Computed values

Compound  Symmetry  System  Functional  Remark  Result
trigonal Ga$_{5}$InN$_{5}$Sb  P3m1  point defect As$_\text{N}$ (site 3 of 5), 1 of 15 replaced  HSE06  -  substitution energy 1.01 eV
hexagonal InNi$_{2}$La  P6$_{3}$/mmc  -  r2SCAN  -  V/N 20.1 Å3/atom
monoclinic Nb$_{2}$TiSnS$_{8}$  C2  point defect Bi$_\text{Sn}$, 1 of 4 replaced  rev-vdW-DF2  -  DOS within ~0.4 eV of E$_{F}$ 0.435 states/eV per atom
Sc2Co3CuAu3  Cm  -  BEEF-vdW  -  calculated VBM–CBM gap 0.00 eV
Pb3Sn2Se2Te3  C2/m  (100) surface, 12.8 Å film  rSCAN  doubtful: it includes the strain energy of another functional's geometry  surface formation energy 0.35 J/m2
Cs4BiSbO5  Cm  -  SCAN+rVV10  doubtful  directionally averaged hole effective mass (harmonic mean) 2.988 m_e
tetragonal Hf$_{2}$SiGe  P4/mmm  -  RPA@r2SCAN  -  formation energy referenced to the Fm-3m phases of HfSi and HfGe -13.99 meV atom⁻¹
MgAu8Ga2  P-1  neutral Ga interstitial, 33-atom cell  MS1  -  DOS within ~0.4 eV of E$_{F}$ 0.274 states/eV per atom